[r2SCAN+rVV10] orthorhombic CdAl4As2S4 in C222: modulus of rigidity (G) = 28 GPa, E-modulus = 72 GPa
[r²SCAN] orthorhombic ScNiAl (101) surface in Imma, different surface termination, without spin polarization: work function = 3.1 eV
[r²SCAN] monoclinic C3H10PO3N in P21: ε∞ (r2SCAN) = 2.45
[RPBE] tetragonal Y2Mg2Ni (001) surface in I4/mmm (remark: relaxed again to a volume 11% larger than its try's): H adsorption energy (RPBE) = -1.05 eV, RPBE adsorption energy of CO = -2.52 eV, energy of adsorption of H minus that of CO using the Hammer–Hansen–Nørskov revised PBE (RPBE) functional = 1.47 eV
[r²SCAN] trigonal Sc2HfN3 in P-3m1, dilute O impurity: enthalpy of solution of O substituting for N = -7.07 eV, enthalpy of solution of O substituting for N at the solubility limit = -0.99 eV, misfit volume of substitutional oxygen on the nitrogen sublattice = -1.5 Å³
[r²SCAN] orthorhombic Hf3GaN (010) surface in Cmcm: surface energy per unit area = 2.2 J/m²
[PET-MAD, on structures that it relaxed and DFT didn't] tetragonal CoGa2 (100) surface in P4/mmm (remark: on (100), with the saddle 0.09 eV below the gas): MLIP activation barrier Ea for H2 dissociation from the gas phase at MLIP-optimized geometries = 0.00 eV
[r2SCAN+U] monoclinic NaYMgWO6 in P21: modulus of rigidity (G) = 78 GPa, E-modulus = 196 GPa
[r²SCAN] tetragonal BeZnSi2As4 in P-42c: density = 4.43 g/cm^3, energy above the lowest-energy combination of other phases = 14 meV atom⁻¹, crystal binding energy relative to isolated atoms = 3.53 eV per atom
[r2SCAN+U] Ni5MnO6 in P-3m1: theoretical E_gap = 2.9 eV
[r²SCAN] hexagonal lutetium carbodiimide in P6/mmm: magnetization M = 0.0 μB/atom
[r²SCAN] Ge2MoN4 in P-6m2: volume per atom = 11 Å³ per atom